At the DD-PBE0 on HSE06 geometries level, Sc on Hf's site next to W on Hf's site in monoclinic HfO2 (P21/c) (charge -1, spin 1, about C1 symmetry, nucleus: Hf with 7 O at 2.04 to 2.24 Å, 3.41 Å from the atom with the most spin) shows a local spin population from Voronoi analysis of 0.003 electrons. At the HSE06 ΔSCF on r²SCAN geometries level, an In atom (with a share of the trapped electrons; neighbours O at 2.12, 2.23, 2.36 and 2.37 Å; nearest metal Zn at 2.66 Å; 3.88 Å from the defect) at an O vacancy with one H 6.0 Å away (charge -1; as H on metal; the missing O was bonded to 1 In and 2 Ga; the metals nearest to the vacant site are In at 2.0 Å, Zn at 2.3 Å, Ga at 2.5 Å, Ga at 3.0 Å and In at 3.1 Å) in amorphous phase of In-Ga-Zn-O with 2:3:1 cation stoichiometry (remark: not checked against measurements; a learned potential made the glass; it may ionize in a larger cell; metals trap two of the electrons, and in HSE06 such forms are almost never as stable as charge +1; without the cell's charged background, about 0.2 eV higher per unit of positive charge) shows a ΔEB(In 3d) with respect to the pristine-film In average of -0.39 eV. According to r²SCAN+rVV10, the band of the bend of CH bonded to two C and Ru (mixed with the C-C stretch of CH bonded to two C and Ru; the 2nd highest in wavenumber of 3 such; 3 modes per cell) at the reacting site before the step O-H* + O-Ru(EtCp)* → (O)2Ru* + EtCpH (earlier: Ru(EtCp)(dmpd) binds at O-H and loses dmpd as Hdmpd; dmpd = 2,4-dimethylpentadienyl) on amorphous SiO2 with 4.1 OH/nm² (lateral cell size 1.5 nm²) (remark: such values missed their lab check in r2SCAN+rVV10; one small patch, and a learned potential made the glass) has a harmonic frequency ω of the band's lowest-frequency mode of 1027 cm⁻¹ and a harmonic wavenumber of the highest mode in the band of 1071 cm⁻¹. According to r²SCAN+rVV10, the etch step (*GeH)(*Si)2SiH + Cl2(g) → (*Si)2SiHCl + *GeHCl (Cl2 breaking the Si-Ge dimer bond) on Si0.5Ge0.5(100)-(2×1), with one H on each dimer atom (at the Si that starts bonded to H at 1.49, Si at 2.35, Si at 2.36 and Ge at 2.46 Å, whose 2.46 Å bond breaks, 1.22 nm² cell) (remark: one random arrangement of the alloy) has a Si-Cl distance at the transition state (a bond that the reaction forms) of 4.62 Å, a Ge-Cl distance at the transition state (a bond that the reaction forms) of 2.70 Å, a scissile Cl–Cl bond length in the transition-state geometry of 2.27 Å and a scissile Si–Ge bond length in the transition structure of 2.79 Å. According to r2SCAN meta-GGA, an O atom (bonded to 2 In and 2 Ga; 3.33 Å from the defect) at an O vacancy holding two H (charge +2; as one H on metal and a hydroxyl; the missing O was bonded to 1 In, 1 Ga and 2 Zn; nearest metals Zn at 1.9 Å, Zn at 2.0 Å, Ga at 2.2 Å, In at 2.4 Å and Ga at 3.5 Å) in amorphous phase of In-Ga-Zn-O with 1:4:1 cation stoichiometry (remark: not checked against measurements; a learned potential made the glass; the structure isn't a minimum in HSE06; without the cell's charged background, about 0.2 eV higher per unit of positive charge; with the core hole its sign may differ) has an initial-state O 1s core-level shift (CLS) from the mean O binding energy in the defect-free film of 0.58 eV and a ΔEB(O 1s, initial state) with respect to the same site in the defect-free cell of 0.18 eV. According to RPBE//rev-vdW-DF2, the elementary step WO(OH)Cl2* + H* → WOCl2* + H2O* on W(110) (remark: the path's real top is probably higher; only an estimate, as no saddle converged; further bonds break past the saddle) has an activation barrier from reactants adsorbed at infinite separation of 1.43 eV. At the rev-vdW-DF2 level, RuO2* → RuO* + O* on Al/Ru-terminated RuAl(110) (remark: this method missed its lab check) shows a barrier height from the adsorbed reactant to the transition state of 0.32 eV and a transition-state energy relative to the gas-phase reactant of -4.96 eV. According to r2SCAN meta-GGA, a Ga atom (bonded to 4 O; 2.90 Å from the defect) at an O vacancy (charge +2; the missing O was bonded to 1 In and 2 Ga; nearest metals In at 2.4 Å, Ga at 2.9 Å, In at 3.3 Å, Ga at 3.4 Å and Ga at 3.5 Å) in amorphous In-Ga mixed oxide with a molar In-to-Ga ratio of 1:1 (remark: such values missed their lab check; a learned potential made the glass; includes a lasting rearrangement of the glass) has a ⁷¹Ga C_Q of 26.2 MHz and a η (EFG) of 0.74. According to HSE06 on r²SCAN+rVV10 geometries, γ-InSe in space group R3m with As on 6.25% of its Se sites, N(As) = 1.1×10²¹ cm⁻³ (bulk, neutral dopants in a periodic supercell, site with 3 In neighbors below the layer midplane (along z), pristine r2SCAN+rVV10 lattice constants, 3m site symmetry, SOC neglected) (remark: this method missed its lab check; another form is close in energy, and other methods may prefer it) has a hole optical effective mass along c from the rigid bands of the pristine host at equal carrier density of 0.317 mₑ and a m*_opt ⊥ c (rigid-band model of the undoped host at the same hole density) of 1.31 mₑ. According to PBEsol ΔSCF on r²SCAN+rVV10 geometries, a Hf atom (in C7H11HfN; bonded to N and 5 C, and to 3 O of the surface) of the adsorbed product of the step O-H* + O-Hf(C5H5)(NMe2)2* → (O)2Hf(C5H5)(NMe2)* + HNMe2 (earlier: HfCp(NMe2)3 binds at O-H and loses NMe2 as HNMe2) on ZrO2(001) (monoclinic, hydroxylated, bridging OH at 7.5 nm⁻²) (adsorbed at an areal density of 0.93/nm²) (remark: not checked against measurements; the product may have lower forms; less sure for a transition metal in a compound) has a shift in Hf 4f7/2 binding energy from that of Hf bound to 3 N and 5 C in tris(dimethylamido)cyclopentadienylhafnium vapour of 0.72 eV. At the r²SCAN+rVV10 level, a surface Ga atom (bonded to 3 As, and to O of the adsorbate; 0.6 Å below the adsorbate-free surface's top heavy atom) beside intact adsorbed HCOOH on pristine In0.5Ga0.5As(110) (adsorbed at an areal density of 0.69/nm²) (remark: the alloy is an ordered stand-in) shows a r(Ga-As) of 2.46 Å and a r(Ga_surf–O_ads) of 2.07 Å. According to r²SCAN on HSE06 geometries, the (W_{Hf}–Ga_{Hf}) defect complex in HfZrO4 (Pc) (polar orthorhombic phase, Hf and Zr in alternate (001) planes, charge 0, spin 1/2, about C1 symmetry, nucleus: O with 1 W at 2.04 Å, 2 Zr at 2.15 to 2.33 Å and 1 Hf at 2.31 Å, 2.04 Å from the atom with the most spin) has an electric quadrupole interaction constant eQV_zz/h of O-17 of -2.05 MHz and a local spin population from Voronoi analysis of 0.041 electrons. According to CCSD(T)//ωB97X-D3(BJ), the gas-phase ion-pair formation e⁻ + Si(tBu)F3 → Si(tBu)F2⁺ + F⁻ + e⁻ (remark: not checked against measurements) has a thermochemical threshold at 0 K of 11.03 eV. At the rev-vdW-DF2//r²SCAN+rVV10 level, the reaction N-SiH2I* + NH2 → N-SiH2(NH2)* + I (ligand's substitution by a radical; following N-H* + SiH2I2 → N-SiH2I* + HI; the grafted Si is bonded to one NH of the surface) on β-Si3N4(0001) surface with 6.0 NH2/nm² and 6.0 NH/nm² (periodic cell with a 1.50 nm² cross section) (remark: not checked against measurements; the products apart lie too high, without the free I atom's spin-orbit coupling) shows a reaction energy from separated reactants to separated products of -0.98 eV and a volatile by-product desorption energy of 0.53 eV. According to r²SCAN on HSE06 geometries, interstitial N next to interstitial N in wurtzite AlN (P63mc) (charge +1, spin 1/2, about C1 symmetry, nucleus: Al with 4 N at 1.87 to 1.88 Å, 2.66 Å from the atom with the most spin) (remark: the isotropic part lacks core polarization) has an isotropic hyperfine parameter a for ²⁷Al of 17.0 MHz and a b(²⁷Al) = (A∥ − A_iso)/2 of 1.90 MHz. According to r²SCAN ΔSCF, an In atom (with a share of the trapped electrons; neighbours O at 2.11, 2.34, 2.43 and 2.64 Å; nearest metal In at 2.97 Å; 1.62 Å from the defect) at an O vacancy holding one H (charge -1; as H on metal; the missing O was bonded to 3 In and 1 Zn; nearest metals In at 1.6 Å, In at 2.0 Å, Zn at 2.1 Å, In at 2.7 Å and In at 3.4 Å) in amorphous phase of In-Ga-Zn-O with 5:1:3 cation stoichiometry (remark: not checked against measurements; a learned potential made the glass; it may ionize in a larger cell; metals trap two of the electrons, and in HSE06 such forms are almost never as stable as charge +1; without the cell's charged background, about 0.2 eV higher per unit of positive charge) has a ΔEB(In 3d) with respect to the pristine-film In average of -0.03 eV.